Simulation summary

crystal  space group  system  functional  remark  result  observed
CaCuP (calcium copper phosphide)  P6$_{3}$/mmc  magnesium-on-copper substitution (Mg$_{Cu}$), 1/8 substitution  GGA-PBE  -  lattice constant a 4.065 Å; lattice constant c 8.042 Å; mean distance from the doped site to its 3 nearest neighbours 2.434 Å; change in volume per atom 2.631 %  -
zinc-blende InAs  F-43m  -  GGA-PBE  -  lattice constant a 6.190 Å  a = 6.06 Å (cubic)
WSiGe  Pmmn  rhenium-on-tungsten substitution (Re$_{W}$) (next to 6 Ge and 4 Si), 1/8 substitution  GGA-PBE  -  lattice constant a 3.276 Å; lattice constant b 8.058 Å; lattice constant c 6.593 Å; mean distance from the doped site to its 10 nearest neighbours 2.697 Å; change in volume per atom -0.295 %  -
ordered Hf$_{0.5}$Ti$_{0.5}$Si  P2$_{1}$/m  -  GGA-PBE  -  lattice constant a 5.143 Å; lattice constant b 3.711 Å; lattice constant c 6.754 Å  -
NaInW2O8  P2  -  LDA  -  lattice constant a 4.887 Å; lattice constant b 5.766 Å; lattice constant c 4.991 Å  -
Al2TaNbO8  P1  -  GGA-PBE  -  lattice constant a 3.801 Å; lattice constant b 6.417 Å; lattice constant c 6.523 Å  -
NbWS$_{2}$Se$_{2}$  P-6m2  antimony-on-sulfur substitution (Sb$_{S}$), with 25% antimony  r²SCAN+D3(BJ)  -  lattice constant a 3.292 Å; lattice constant c 13.10 Å; mean distance from the doped site to its 3 nearest neighbours 3.000 Å; change in volume per atom 3.062 %  -
SbBN$_{2}$  P-3m1  -  rev-vdW-DF2  -  lattice constant a 2.861 Å; lattice constant c 15.87 Å  -
ordered Ge$_{0.9}$Si$_{0.1}$  Cm  -  GGA-PBE  -  lattice constant a 7.026 Å; lattice constant b 4.057 Å; lattice constant c 16.71 Å  -
Zr$_{2}$InC (zirconium indium carbide)  P6$_{3}$/mmc  magnesium-on-indium substitution (Mg$_{In}$), 12.5% Mg-doped, at a (0001) biaxial strain of -3% (ordered structure's axes)  GGA-PBEsol  -  lattice constant a 3.225 Å; lattice constant c 15.28 Å; mean distance from the doped site to its 12 nearest neighbours 3.204 Å; change in volume per atom 0.560 %  -
CoCuSn2  P-3m1  -  GGA-PBEsol  -  lattice constant a 3.974 Å; lattice constant c 5.053 Å; density 8.646 g/cm³; mean distance to the nearest neighbour 2.548 Å; shortest distance between two atoms 2.526 Å  -
Zr$_{2}$Ta$_{5}$C$_{7}$ (zirconium tantalum carbide)  C2/m  -  GGA-PBEsol  -  lattice constant a 10.55 Å; lattice constant b 3.182 Å; lattice constant c 9.537 Å  -
Si5GeN8  I-4  In substituting for Si (site 2 of 2), 20% In  r²SCAN  -  lattice constant a 6.660 Å; lattice constant c 6.836 Å; mean distance from the doped site to its 4 nearest neighbours 2.041 Å; change in volume per atom 10.26 %  -
3C-SiC  -  nitrogen-on-carbon substitution (N$_{C}$), 1/16 substitution  GGA-PBEsol  -  lattice constant a 4.344 Å; mean distance from the doped site to its 4 nearest neighbours 1.905 Å; change in volume per atom -0.845 %  -
rhombohedral KNbO$_{3}$  R3m  -  r²SCAN  -  lattice constant a 5.680 Å; lattice constant c 6.984 Å  -
PtOSe  P3m1  -  rVV10  -  lattice constant a 3.519 Å; lattice constant c 4.413 Å; density 10.18 g/cm³; mean distance to the nearest neighbour 2.326 Å; mean distance from Se to its 3 nearest neighbours 2.436 Å  -
HfTa$_{2}$C$_{3}$ (hafnium tantalum carbide)  C2/m  nitrogen-on-carbon substitution (N$_{C}$) (site 1 of 2), 1/15 substitution  r²SCAN  -  lattice constant a 5.521 Å; lattice constant b 9.576 Å; lattice constant c 3.192 Å; mean distance from the doped site to its 6 nearest neighbours 2.289 Å; change in volume per atom -0.234 %  -
TiRuO$_{4}$ (titanium ruthenium oxide)  Cmmm  -  GGA-PBE  -  lattice constant a 6.547 Å; lattice constant b 6.660 Å; lattice constant c 2.969 Å; density 5.463 g/cm³; mean distance to the nearest neighbour 1.971 Å; shortest distance between two atoms 1.955 Å  -
Ta$_{2}$NbC$_{3}$ (tantalum niobium carbide)  Immm  manganese-on-tantalum substitution (Mn$_{Ta}$), with 10% manganese  GGA-PBE  -  lattice constant a 3.157 Å; lattice constant b 4.467 Å; lattice constant c 9.474 Å; mean distance from the doped site to its 6 nearest neighbours 2.191 Å; change in volume per atom -0.944 %  -
MgB$_{2}$ (magnesium boride)  Cmmm  -  GGA-PBE  -  lattice constant a 3.072 Å; lattice constant b 5.326 Å; lattice constant c 3.522 Å; density 2.647 g/cm³; mean distance to the nearest neighbour 2.015 Å; mean distance from Mg to its 12 nearest neighbours 2.500 Å  MgB2 (hexagonal, P6/mmm): density = 2.63 g/cm³ (theoretical density)
Mg$_{2}$CdZnO$_{4}$ (magnesium cadmium zinc oxide)  Cm  -  r²SCAN  -  lattice constant a 12.10 Å; lattice constant b 3.329 Å; lattice constant c 5.798 Å  -
TiTaSi$_{4}$ (titanium tantalum silicide)  F222  molybdenum-on-titanium substitution (Mo$_{Ti}$), 1/6 substitution  GGA-PBE  -  lattice constant a 4.790 Å; lattice constant b 8.342 Å; lattice constant c 8.640 Å; mean distance from the doped site to its 14 nearest neighbours 2.857 Å; change in volume per atom -0.310 %  -
LiMnF$_{3}$ (lithium manganese fluoride)  P6$_{3}$22  -  GGA-PBE  not the ground state  lattice constant a 5.179 Å; lattice constant c 4.845 Å  -
CdIn2  C2/m  -  GGA-PBEsol  -  lattice constant a 5.668 Å; lattice constant b 3.369 Å; lattice constant c 7.605 Å; density 7.823 g/cm³; mean distance to the nearest neighbour 3.137 Å; β of the conventional cell 91.02 °  -
Zn3S2Se  R3m  -  GGA-PBEsol  -  lattice constant a 3.850 Å; lattice constant c 28.42 Å  -
intermetallic AlZr  P-6m2  -  r²SCAN  -  lattice constant a 3.062 Å; lattice constant c 4.905 Å  -
W$_{3}$NbC$_{3}$ (tungsten niobium carbide)  Cm  -  GGA-PBEsol  -  lattice constant a 5.223 Å; lattice constant b 3.012 Å; lattice constant c 10.21 Å; density 14.29 g/cm³; mean distance to the nearest neighbour 2.142 Å; mean distance from W to its 3 nearest neighbours 2.134 Å  -
ordered Ge$_{0.875}$Si$_{0.125}$  P3m1  antimony-on-germanium substitution (Sb$_{Ge}$) (site 2 of 7), 1/28 substitution  GGA-PBEsol  -  lattice constant a 4.027 Å; lattice constant c 13.12 Å; mean distance from the doped site to its 4 nearest neighbours 2.630 Å; change in volume per atom 2.228 %  -
CdZnTe2  R3m  Ag substituting for Zn, 1 in 7  GGA-PBE  -  lattice constant a 4.510 Å; lattice constant c 22.22 Å; mean distance from the doped site to its 4 nearest neighbours 2.798 Å; change in volume per atom 0.314 %  -
PtSeTe  P3m1  -  GGA-PBEsol  -  lattice constant a 3.920 Å; lattice constant c 4.915 Å; density 10.20 g/cm³; mean distance to the nearest neighbour 2.601 Å; shortest distance between two atoms 2.572 Å  -
InGa$_{2}$P$_{2}$Sb  P3m1  magnesium-on-indium substitution (Mg$_{In}$), 1/4 substitution  GGA-PBE  -  lattice constant a 4.063 Å; lattice constant c 10.51 Å; mean distance from the doped site to its 4 nearest neighbours 2.650 Å; change in volume per atom -2.340 %  -
ordered Hf$_{0.5}$Ti$_{0.5}$  Cm  -  GGA-PBEsol  -  lattice constant a 10.93 Å; lattice constant b 3.058 Å; lattice constant c 7.116 Å  -